First-principles data

Co2ZnSi in P4/mmm, tetragonal, (102) surface plane
functional: DFT (r2SCAN)
remark: on (102), next to Co and Zn
dissociative chemisorption energy of H2O with fragments on neighbouring sites at the r²SCAN level: -0.82 eV

Ta4NbC4 in I4/m, tetragonal, (001) surface plane
functional: DFT (r2SCAN)
remark: on (001), O next to Ta, H to Nb and Ta
dissociative chemisorption energy of H2O with fragments on neighbouring sites at the r²SCAN level: -1.65 eV

FeNi4 in Cmmm, orthorhombic, (151) surface plane
functional: DFT (r2SCAN)
remark: on (151), next to Fe and Ni
dissociative chemisorption energy of H2O with fragments on neighbouring sites at the r²SCAN level: -1.24 eV

Zr4BN2 in Cmcm, orthorhombic, (130) surface plane
functional: DFT (r2SCAN)
remark: on (130), O next to Zr, H to B and Zr
dissociative chemisorption energy of H2O with fragments on neighbouring sites at the r²SCAN level: -2.90 eV

Fe2Ni5Ga in P4/mmm, tetragonal, (112) surface plane
functional: DFT (r2SCAN)
remark: on (112), next to Fe and Ni
dissociative chemisorption energy of H2O with fragments on neighbouring sites at the r²SCAN level: -1.29 eV

TiGe in Pnma, (210) surface
functional: DFT (r2SCAN)
remark: on (210), O next to Ti, H to Ge
dissociative chemisorption energy of H2O with fragments on neighbouring sites at the r²SCAN level: -0.42 eV

NiRuCuSi in F-43m, cubic, (110) surface plane
functional: DFT (r2SCAN)
remark: on (110), O next to Cu and Ru, H to Cu, Ni and Ru
dissociative chemisorption energy of H2O with fragments on neighbouring sites at the r²SCAN level: -0.68 eV

Sc6MnRu5 in Immm, (011) surface
functional: DFT (r2SCAN)
remark: on (011), O next to Sc, H to Ru and Sc
dissociative chemisorption energy of H2O with fragments on neighbouring sites at the r²SCAN level: -2.72 eV